Simulation summary

BaBe4As2Se2 (space group Amm2) was studied in rev-vdW-DF2, where its density equals 4.21 g/cm³.
ZnVCl4 (space group Pmc21) was studied in r²SCAN linear response, mean field, where its mean-field Néel temperature by linear response equals 564 K.